{"compound": "near-interface oxygen interstitial in a-Al₂O₃/bixbyite-In₂O₃(001)", "system": "0.0 Å into the amorphous Al2O3 from interface 2, bonded to 1 Al + 1 In + 1 O at charge +2, bonded to 4 In at charge -2", "method": "HSE06", "remark": "one site in one model; shallow levels aren't counted", "most stable charge state for E_F at the bixbyite In₂O₃ VBM [e]": 2, "energetically favored defect charge for a Fermi energy at the bottom of the bixbyite In₂O₃ conduction band [e]": 0.00}